First-principles data

hexagonal ZrCdCu (P-6m2, no. 187) by DFT (PBEsol) => direction-averaged resistivity scaling figure of merit (ρ0λ) 13.05 10⁻¹⁶ Ω m², resistivity–mean free path product in the basal plane 33.03 10⁻¹⁶ Ω m², ρλ product along [001] 5.906 10⁻¹⁶ Ω m², isotropic Poisson ratio (VRH) 0.323, longitudinal sound speed in the polycrystalline material 4.510 km s⁻¹, aggregate shear-wave velocity VS 2.304 km s⁻¹
Rb2CdZn2O4 (C2/m) by DFT (PBEsol) => cell volume per atom 15.8 Å³ per atom
triclinic CdHg5S2Se4 (P1, no. 1) by DFT (PBEsol) => calculated band gap 0.00 eV
Li3Au3HF5 (Cm) by DFT (PBEsol) (remark: doubtful) => relative permittivity εr (electronic contribution, averaged over directions) 8.717, n∞ (orientational average) 2.952
orthorhombic Sc2InGaN4 (Cmmm, no. 65) by DFT (PBEsol) => G_Hill 127.3 GPa, modulus of elasticity (Hill average) 314.1 GPa, isotropic Poisson ratio (VRH) 0.233, longitudinal sound speed in the polycrystalline material 7.723 km s⁻¹, aggregate shear-wave velocity VS 4.556 km s⁻¹
cubic Hf3Sb (Pm-3n, no. 223) by PET-MAD-S 1.6 (machine-learned potential) => longitudinal sound speed in the polycrystalline material 3.818 km s⁻¹, aggregate shear-wave velocity VS 2.039 km s⁻¹, elastic-constant Debye temperature TD 244.6 K
MgRh2Ga (Fm-3m) by DFT (PBEsol) => cell volume per atom 13.8 Å³ per atom
RbScTe2 (R-3m), +1% uniaxial strain along [1-100] by PET-OMat-S (machine-learned potential) => strain energy 0.436 meV per atom, σ_uniaxial (tensile > 0) 0.408 GPa
tetragonal Ca8LiPd3 (P422, no. 89) by DFT (PBEsol) => electronic DOS in a window of about ±0.4 eV centered on the Fermi energy 0.707 states/eV per atom, G_Hill 14.26 GPa, modulus of elasticity (Hill average) 37.47 GPa, C11 58.80 GPa, C12 23.30 GPa, C13 21.99 GPa
monoclinic NaCP (Cc, no. 9) by DFT (PBEsol) => formation energy from the elements 0.74 eV per atom
tetragonal LaLiBi2 (P4/nmm, no. 129) by r2SCAN meta-GGA => cell volume per atom 28.8 Å³ per atom
K2GeBr4 (C2/m), +0.5% biaxial strain in the (001) plane by DFT (PBEsol) (remark: without LO-TO splitting) => highest phonon wavenumber at q = 0 (without LO–TO splitting) 153 cm-1